Mg4Te3Se (P-4m2)
functional: r2SCAN+rVV10
lattice thermal conductivity in its best direction at 300 K by the Boltzmann equation in r2SCAN: 10.69 W/(m K)

La2B8O15 (P2/c)
functional: r2SCAN
density: 4.62 g/cm³
energy above competing phases: 10 meV/atom
cohesive energy: 6.90 eV/atom

Sc4Zn (I4/mmm), (110) surface
functional: r2SCAN
work function: 3.4 eV

BiSc4Te3 (P-6m2)
functional: r2SCAN+rVV10
bulk modulus: 68 GPa

A-site-ordered perovskite PrCu3Mn4O12
functional: r2SCAN
remark: 4f levels left out
computed band gap: 0.0 eV

Zr5AlPb2 (101) (I4/mcm)
functional: r2SCAN
work function: 3.7 eV

NbV3O10 (P-4m2)
functional: r2SCAN
mean screening shift of O 1s: 0.93 eV

MgGa2SnN4 (I-42m)
functional: HSE06
computed least direct gap: 2.44 eV
density: 5.61 g/cm³
energy above competing phases: 46 meV/atom